Calculations on a surface Ru atom (bonded to 6 Al and 4 Ru, and to Cl of the adsorbate; level with the adsorbate-free surface's top heavy atom; one of 3 alike) beside reacted SnCl4 (split into Cl2Sn (on Ru) and 2 × Cl (on Al and Ru)) on clean (110) surface of RuAl (coverage 1.00 × 10¹⁴ cm⁻²) with RPBE ΔSCF on r2SCAN+rVV10 geometries (remark: its lab check passed, but had no case like this; other products may be lower) yield a core-level Ru 3d5/2 binding-energy shift (relative to the substrate's own line) of -0.03 eV.